| Formula | Theory | Remark | Result |
|---|---|---|---|
| InGaP2(001) with a Nb2AlC overlayer | r2SCAN with HSE06 band edges | this method failed its lab check | electron barrier 0.47 eV |
| a-Ba0.7Sc0.3O1.15 on GaN | r2SCAN with hybrid band edges | a learned potential made the glass; this method failed a lab check: barrier for electrons | electron barrier 1.273 eV |
| Li on InGaAs2(001) | r2SCAN with HSE06 band edges | this method failed a lab check: a barrier's change between two contacts on one III–V crystal; this method failed a lab check: a barrier's change between two nitrides or other such compounds on Si or Ge | electron barrier -0.47 eV; hole barrier 0.98 eV |
| Nb(110) on top of lithium niobate-type LiTaO3(11−20) | r2SCAN+rVV10 with HSE06 band edges | - | electron barrier 1.13 eV |
| FeB-type ZrGe(001)/monoclinic Bi2In4S9(101) stack | r2SCAN+rVV10 with HSE06 band edges | this method failed a lab check: a barrier's change between two metals on one substrate | electron barrier 0.23 eV |
| Fd-3m YNi2(100) on I4/mcm TlInSe2(110) | r2SCAN+rVV10 with HSE06 band edges | this method failed a lab check: a barrier's change between two metals on one substrate | electron barrier -0.07 eV |
| P63/mmc Co(10-10) on C2/m BiS2(10-1) | r2SCAN+rVV10 with HSE06 band edges | this method failed a lab check: a barrier's change between two metals on one substrate | electron barrier 0.37 eV |
| Bi on Cd2SeTe(001) | r2SCAN with HSE06 band edges | this method failed a lab check: a barrier's change between two contacts on one III–V crystal; this method failed a lab check: a barrier's change between two nitrides or other such compounds on Si or Ge | electron barrier 0.35 eV |
| tetragonal NbP(001)/orthorhombic YF3(010) stack | r2SCAN+rVV10 with HSE06 band edges | this method failed a lab check: a barrier's change between two metals on one substrate | electron barrier 4.29 eV; hole barrier 6.02 eV |
| 1L-PbI2/Ti3C2Cl2 | r2SCAN+rVV10 with HSE06 band edges | this method failed a lab check: a barrier's change between two contacts, against spectra | electron barrier 0.199 eV |
| Na on Ga2AsSb(001) | r2SCAN with HSE06 band edges | this method failed a lab check: a barrier's change between two contacts on one III–V crystal; this method failed a lab check: a barrier's change between two nitrides or other such compounds on Si or Ge | electron barrier 0.04 eV |
| a-NbYO4 on GaN | r2SCAN with hybrid band edges | a learned potential made the glass; this method failed a lab check: barrier for electrons | electron barrier 1.099 eV |